When the reaction I* + H* → HI(g) (recombinative desorption) at two bonded surface atoms (Si-I and Ge-H) on otherwise H-terminated Si(110) (1.25 nm² cell) is calculated with HSE06-D3(BJ)//r2SCAN+rVV10 with a CCSD(T) cluster correction (remark: not checked against measurements), the energy of reaction including desorption of the gaseous product is 2.84 eV, the reaction energy with the products still adsorbed is 2.64 eV and the ΔE_des (gaseous product) is 0.20 eV.
We ran RPBE//rev-vdW-DF2 on Ir(CH2CH)(C2H4)(ads) → Ir(CH2CH)(ads) + C2H4(ads) on Ir(100) (remark: this method puts whole depositions too far uphill) and found that its reaction energy for separately adsorbed reactants and products is 0.36 eV.
We ran RPBE//rev-vdW-DF2 on the reaction Ru(CH3)F4* + H* → RuF4* + CH4* on Al/Ru-terminated RuAl(110) (remark: this method puts whole depositions too far uphill) and found that its reaction energy for separately adsorbed reactants and products is -0.44 eV.
When the reaction O-H* + MoOCl4 → O-MoOCl3* + HCl (first ligand exchange) on hydroxylated monoclinic HfO2(-111), with 2.3 terminal OH and 2.3 bridging OH per nm² (1.31 nm² cell) is calculated with RPBE//r2SCAN+rVV10 (remark: not checked against measurements; a surface atom is also pulled from its site), the reaction energy ΔE, separated reactants → separated products, at the most favorable site found is -0.08 eV.
When the reaction Al-N + HCl → Al-Cl + H-N of one molecule with one Al-N bond in amorphous Al3O3N (mean over 3 typical bonds) is calculated with r2SCAN on r2SCAN+rVV10 geometries (remark: the same calculation in r2SCAN+rVV10 missed its lab check on reaction energies; a learned potential made the glass; the search is unsure in glasses with a metal; many such bonds gave no path; at some sites the attacked bond doesn't fully break; at some sites it includes a lasting rearrangement of the glass), the reaction energy relative to the gas-phase molecule and the pristine glass (negative = exothermic) is 2.35 eV.
We ran rev-vdW-DF2 on C2H2_ads → CHC_ads + H_ads on aluminum-terminated NiAl(100) (remark: not checked against measurements) and found that its reaction energy for separately adsorbed reactants and products is 0.50 eV.
We ran r2SCAN+rVV10 on the reaction Si-O + HCl → Si-Cl + H-O of one molecule with one Si-O bond in B-doped silica glass with B/Si = 4/15 (simulated as Si30B8O72) (at one 1.62 Å bond picked for a low transition state, with the attacked Si bonded to 4 O, and the leaving O to 2 Si at an angle of 127° to the bond) (remark: this method missed its lab check on reaction energies; the glass is a bond-switching model) and found that its reaction energy relative to the gas-phase molecule and the pristine glass (negative = exothermic) is 0.61 eV.
We ran r2SCAN on r2SCAN+rVV10 geometries on the reaction Se-Se + H2S → Se-SH + H-Se of one molecule with one Se-Se bond in a-GeSe2 (at one 2.36 Å bond picked as typical, with the attacked Se bonded to 1 Se and 1 Ge, and the leaving Se to 1 Ge and 1 Se at an angle of 98° to the bond) (remark: the same calculation in r2SCAN+rVV10 missed its lab check on reaction energies; a learned potential made the glass) and found that its reaction energy relative to the gas-phase molecule and the pristine glass (negative = exothermic) is 0.66 eV.
We ran rev-vdW-DF2 on r2SCAN+rVV10 geometries on the reaction Ge-O + NH3 → Ge-NH2 + H-O of one molecule with one Ge-O bond in a-GeO2 (at one 1.77 Å bond picked for a low transition state, with the attacked Ge bonded to 4 O, and the leaving O to 2 Ge at an angle of 114° to the bond) (remark: the same calculation in r2SCAN+rVV10 missed its lab check on reaction energies; a learned potential made the glass) and found that its reaction energy relative to the gas-phase molecule and the pristine glass (negative = exothermic) is -0.67 eV.
When the reaction SiH2F* → SiHF* + H* on Pt(111) is calculated with optB88-vdW//rev-vdW-DF2 (remark: not checked against measurements), the reaction energy for separately adsorbed reactants and products is -0.97 eV.
When H2* dissociation to 2 H* on CH3/Ru(0001) at a coverage of 6.9 CH3/nm² (1.02 nm² cell) is calculated with RPBE//rev-vdW-DF2 (remark: not checked against measurements), the reaction energy for separately adsorbed reactants and products is -0.29 eV.
We ran HSE06-D3(BJ)//r2SCAN+rVV10 on the reaction O-H* + O-POCl2* → (O)2POCl* + HCl (later ligand exchange; following O-H* + POCl3 → O-POCl2* + HCl; the grafted P is bonded to one O of the surface) on amorphous SiO2 with 4.1 OH per nm² (1.45 nm² cell) (remark: not checked against measurements; one patch of a glass that a learned potential made) and found that its ΔE to the non-interacting products (reaction energy) is 0.31 eV, its energy change of reaction to the separated products at the most favorable site identified is 0.20 eV, its ΔE_rxn (adsorbed products, before desorption) is 0.04 eV and its energy required to desorb the gaseous product is 0.27 eV.
When SiHCl3* dissociation to SiHCl2* + Cl* on the (110) face of Si-terminated Mo3Si carrying 3.0 CO per nm² (1.35 nm² cell) is calculated with optB88-vdW//rev-vdW-DF2 (remark: not checked against measurements), the reaction energy for separately adsorbed reactants and products is -0.80 eV.
We ran optB88-vdW//rev-vdW-DF2 on CH3C(CH2)N* → CH3C(CH)N* + H* on Al/Cu-terminated θ-CuAl2(101) (remark: not checked against measurements; the surface itself rearranges) and found that its reaction energy for separately adsorbed reactants and products is -0.14 eV.
We ran r2SCAN+rVV10//rev-vdW-DF2 on the surface reaction HCOOH_ads → COOH_ads + H_ads on Mo(321) with 3.0 × 10¹⁴ cm⁻² of preadsorbed (CH3)3CN (1.67 nm² cell) (remark: not checked against measurements; the layer rearranges into a lower form than its reference; the layer has a lower arrangement that the search missed; the search may have missed a lower arrangement of the layer) and found that its reaction energy for separately adsorbed reactants and products is -0.81 eV.
We ran PBE0-D3(BJ) on r2SCAN+rVV10 geometries on the reaction Al-O + H2 → Al-H + H-O of one molecule with one Al-O bond in a-LaAlO3 (at one 1.71 Å bond picked for a low product, with the attacked Al bonded to 4 O, and the leaving O to 1 Al and 2 La at angles of 128° and 130° to the bond) (remark: the same calculation in r2SCAN+rVV10 missed its lab check on reaction energies; a learned potential made the glass; other bonds change too; the search is unsure in glasses with a metal; the molecule splits at another bond first; the attacked bond doesn't fully break) and found that its reaction energy relative to the gas-phase molecule and the pristine glass (negative = exothermic) is -0.22 eV.
When the reaction Hf(MeCp)2(NH3)* → Hf(MeCp)2(NH2)* + H* on Hf/N-terminated HfN(100) is calculated with optB88-vdW//rev-vdW-DF2 (remark: this method puts whole depositions too far uphill), the reaction energy for separately adsorbed reactants and products is -2.16 eV.
When Si3H8* → SiH3SiHSiH3* + H* on Co/Si-terminated CoSi(100) with 3.4 preadsorbed CO per nm² (1.17 nm² cell) is calculated with RPBE//rev-vdW-DF2 (remark: not checked against measurements; it may split as it lands; an adsorbate has partly split), the reaction energy for separately adsorbed reactants and products is -0.91 eV.
We ran HSE06-D3(BJ)//r2SCAN+rVV10 on the etch step (*Si)(*SiH)SiI2 → the surface without it + SiI2(g) (SiI2 leaving; once the site has reacted with 1 HI) on Si(110) with a monolayer of H (one on each outermost Si atom) (1.25 nm² cell) (remark: r2SCAN+rVV10 missed its lab check on desorption) and found that its reaction energy E_rxn with the separated products as the final state is 1.46 eV and its E_des of the gaseous product is 0.88 eV.
When the reaction AlCpCl2* → AlCl2* + (Cp)* on Al-terminated Ni2Al3(10-11) is calculated with optB88-vdW//rev-vdW-DF2 (remark: this method puts whole depositions too far uphill), the reaction energy for separately adsorbed reactants and products is -0.29 eV.
When SiF3N(CH3)2* dissociating to N(CH3)2* + SiF3* on Mo/Si-terminated tetragonal MoSi2 (110) is calculated with rev-vdW-DF2 (remark: not checked against measurements), the reaction energy for separately adsorbed reactants and products is -0.51 eV.
We ran rev-vdW-DF2 on CH3C(CH2)N* → CH3CN* + CH2* on Si-terminated CoSi2(111) with 16.1 preadsorbed Si atoms/nm² (1.12 nm² cell) (remark: not checked against measurements) and found that its reaction energy for separately adsorbed reactants and products is 1.35 eV.
When the ligand transfer F* + HCl → Cl* + HF, which hands Cl to a top Pb atom (originally bonded to 7 F) on PbF2 (β polymorph), (111) surface (1.35 nm² cell) is calculated with HSE06-D3(BJ)//r2SCAN+rVV10 (remark: not checked against measurements; may include a rearrangement of the surface; other bonds change too), the reaction energy at infinite separation of both reactants and products is -0.26 eV.
We ran r2SCAN on r2SCAN+rVV10 geometries on the reaction P-O + HCl → P-Cl + H-O of one molecule with one P-O bond in borophosphosilicate glass with a 3:2:14 molar ratio of boron to phosphorus to silicon (model composition Si28B6P4O75) (lowest found in a search over such bonds) (remark: the same calculation in r2SCAN+rVV10 missed its lab check on reaction energies; the glass is a bond-switching model) and found that its reaction energy relative to the gas-phase molecule and the pristine glass (negative = exothermic) is 0.09 eV.